Simulation summary

According to r2SCAN+rVV10//rev-vdW-DF2, MoF5 adsorbed on Mo(110) already carrying 7.1 F adatoms per square nanometre (surface cell area 1.12 nm²) (remark: the same calculation in rev-vdW-DF2 missed its lab check on clean surfaces; the layer rearranges into a higher form than its reference, and a lower one may exist; it may split as it lands) has a surface binding energy of the adsorbate, Eb (negative if bound) of -4.13 eV.

At the ωB97M-V//r2SCAN+rVV10 level, H2Se adsorbate on non-crystalline HfO2 with an areal density of 6.7 OH groups per nm² (molecular adsorbate, areal density 0.84 nm⁻²) (remark: not checked against measurements; one small patch, and a learned potential made the glass) shows an adsorption energy, negative when adsorption is favourable of -0.65 eV.

According to rev-vdW-DF2, atomic Cl adsorbed on Ir(111) precovered with 5.8 I per nm² (1.03 nm² cell) (remark: this method missed its lab check on clean surfaces) has a surface binding energy of the adsorbate, Eb (negative if bound) of -3.09 eV and an adsorption energy penalty vs. the clean surface (positive = weaker binding) of 0.13 eV.

At the r2SCAN+rVV10 level, W(NtBu)2(NMe2)2 adsorbed on α-cristobalite SiO2(101) with 4.9 single silanols per nm² (molecular adsorbate, areal density 0.61 nm⁻²) (remark: this method missed its lab check) shows an adsorption energy, negative when adsorption is favourable of -1.10 eV.

According to HSE06-D3//r2SCAN+rVV10, BuPO3H2 adsorbed on hydroxylated monoclinic ZrO2(-111), with 4.5 bridging OH per nm² (molecular adsorbate, areal density 0.75 nm⁻²) (remark: not checked against measurements; at best metastable, as a reacted form is lower in r2SCAN+rVV10) has an adsorption energy, negative when adsorption is favourable of -2.39 eV.

According to ωB97M-V//r2SCAN+rVV10, SiH2(NEt2)2 adsorbed on amorphous InGaZnO4 with 6.9 OH per nm² (molecular adsorbate, areal density 0.43 nm⁻²) (remark: not checked against measurements; one small patch, and a learned potential made the glass; the surface is metastable, as it has a lower form; at best metastable, as a reacted form is lower in r2SCAN+rVV10; a bond of the surface opens) has an adsorption energy, negative when adsorption is favourable of -1.74 eV.

At the RPBE level, O atom adsorbed on the clean Co(0001) surface (coverage of 1.19 nm⁻²) (remark: the same calculation in r2SCAN+rVV10 missed its lab check) shows an adsorption energy, negative when adsorption is favourable of -5.20 eV and an adsorption energy referenced to half a gas-phase O2 molecule of -2.29 eV.

At the rev-vdW-DF2 level, H2O(ads) on clean Ni(100) (molecular adsorbate, areal density 1.04 nm⁻²) (remark: the same calculation in r2SCAN+rVV10 missed its lab check) shows an adsorption energy, negative when adsorption is favourable of -0.41 eV.

At the r2SCAN+rVV10 level, aniline adsorbed on bare C54-TiSi2(001) (coverage 0.64 per nm², intact) (remark: not checked against measurements; the thin slab distorts; the surface is metastable, as it has a lower form; a bond of the surface opens) shows an adsorption energy, negative when adsorption is favourable of -1.75 eV.

According to rev-vdW-DF2//r2SCAN+rVV10, 1,2,4-triazole adsorbed on Si(100)-(2×1), with one H on each dimer atom (molecular adsorbate, areal density 0.85 nm⁻²) (remark: not checked against measurements) has an adsorption energy, negative when adsorption is favourable of -0.26 eV.

According to r2SCAN+rVV10, NO adsorbed on bare α-Al2O3(0001) (coverage 0.73 per nm², intact) (remark: not checked against measurements) has an adsorption energy, negative when adsorption is favourable of -0.66 eV.

According to r2SCAN+rVV10, BuNH2 adsorbed on bare θ-TaN(0001), ending in Ta (molecular adsorbate, areal density 1.12 nm⁻²) (remark: this method missed its lab check; the surface is metastable, as it has a lower form) has an adsorption energy, negative when adsorption is favourable of -1.77 eV.

At the RPBE//rev-vdW-DF2 level, cyclo[CH(SiH3)CHCHCHCH] adsorbed on Sc/Si-terminated ScSi(010) (axes c < a < b) (remark: the same calculation in rev-vdW-DF2 missed its lab check; the program warned about an electronic state) shows a surface binding energy of the adsorbate, Eb (negative if bound) of -0.88 eV and an E_form (ref. SiH4(g), CH4(g), H2(g)) of 5.79 eV.

According to RPBE-D3//r2SCAN+rVV10, clean GaSb(110) with adsorbed SiCl4 (molecular adsorbate, areal density 0.63 nm⁻²) (remark: the same calculation in r2SCAN+rVV10 missed its lab check) has an adsorption energy, negative when adsorption is favourable of -0.38 eV.

At the rev-vdW-DF2 level, GeH4(ads) on clean Cu(111) (molecular adsorbate, areal density 1.14 nm⁻²) (remark: the same calculation in r2SCAN+rVV10 missed its lab check; at best metastable, as a reacted form is lower in r2SCAN+rVV10) shows an adsorption energy, negative when adsorption is favourable of -0.26 eV.

According to RPBE//rev-vdW-DF2, SiH3Cl adsorbed on Ni/Si-terminated NiSi(111) (remark: the same calculation in rev-vdW-DF2 missed its lab check) has a surface binding energy of the adsorbate, Eb (negative if bound) of 0.18 eV and an E_form (ref. SiH4(g), HCl(g), H2(g)) of -0.50 eV.

According to rev-vdW-DF2, C2H4 on Al/Ni-terminated NiAl(110) with 4.3 preadsorbed CN per nm² (surface cell area 0.94 nm²) (remark: this method missed its lab check on clean surfaces; the search may have missed a lower arrangement of the layer) has a surface binding energy of the adsorbate, Eb (negative if bound) of -0.60 eV and an adsorption energy penalty vs. the clean surface (positive = weaker binding) of -0.11 eV.

At the r2SCAN+rVV10 level, W(NtBu)2(NMe2)2 adsorbed on TiN(111), with a full layer of O in the places of the next N, and H on one O in three (molecular adsorbate, areal density 0.62 nm⁻²) (remark: not checked against measurements; an idealized termination; at best metastable, as a reacted form is lower in r2SCAN+rVV10) shows an adsorption energy, negative when adsorption is favourable of -1.35 eV.

According to RPBE, MeOH adsorbed on bare CoSi2(111), ending in a Si-Co-Si trilayer (molecular adsorbate, areal density 0.91 nm⁻²) (remark: not checked against measurements) has an adsorption energy, negative when adsorption is favourable of -0.13 eV.

According to rev-vdW-DF2//r2SCAN+rVV10, EtSH adsorbed on bare monoclinic WO3(001) (coverage 0.92 per nm², intact) (remark: not checked against measurements) has an adsorption energy, negative when adsorption is favourable of -0.97 eV.

According to r2SCAN+rVV10//rev-vdW-DF2, RuO3 adsorbed on Ru(0001) precovered with 3.9 C per nm² (1.02 nm² cell) (remark: the same calculation in rev-vdW-DF2 missed its lab check on clean surfaces; the layer rearranges into a higher form than its reference, and a lower one may exist; an adsorbed state may be short-lived; the search may have missed a lower arrangement of the layer) has a surface binding energy of the adsorbate, Eb (negative if bound) of -4.46 eV and an adsorption energy penalty vs. the clean surface (positive = weaker binding) of 1.14 eV.

At the RPBE//rev-vdW-DF2 level, Si-terminated hexagonal MoSi2(10-11) with adsorbed SiBr3N(CH3)2 (remark: the same calculation in rev-vdW-DF2 missed its lab check) shows a surface binding energy of the adsorbate, Eb (negative if bound) of 0.35 eV and a formation energy against CH4(g), NH3(g), SiH4(g), HBr(g) and H2(g) of 0.28 eV.

At the RPBE//rev-vdW-DF2 level, NbI3 adsorbate on NbSi2(10-12), Si-terminated (remark: the same calculation in rev-vdW-DF2 missed its lab check; the surface itself rearranges) shows a surface binding energy of the adsorbate, Eb (negative if bound) of -3.46 eV and an energy of formation from Nb(s), HI(g) and H2(g) of -4.03 eV.

At the RPBE//rev-vdW-DF2 level, Al(N(CH3)2)2Cl adsorbed on Al-terminated θ-CuAl2(001) (remark: the same calculation in rev-vdW-DF2 missed its lab check) shows a surface binding energy of the adsorbate, Eb (negative if bound) of -1.32 eV and a formation energy referenced to solid Al and gas-phase CH4, NH3, HCl and H2 of 1.87 eV.